La2PtSn3 (space group Cm) / DFT-r2SCAN / mean atoms-in-molecules (AIM) charge on La: 1.39 e / mean atoms-in-molecules (AIM) charge on Pt: -1.51 e / mean atoms-in-molecules (AIM) charge on Sn: -0.43 e
FeNi2ZnC (space group No. 123) / DFT-r2SCAN / real relative permittivity (n² − k²) at 633 nm: -2.1 / imaginary part of the dielectric constant at a wavelength of 633 nm: 16
K2Pd3Tl (space group No. 166) / DFT-r2SCAN / hyperbolic bandwidth: 0.00 eV / mean interband ε″ (800–2500 nm): 13
Sc2NiPdBi2 (space group No. 6) / DFT-r2SCAN / calculated Eg (direct): 0.18 eV / calculated band-gap energy (incl. SOC): 0.00 eV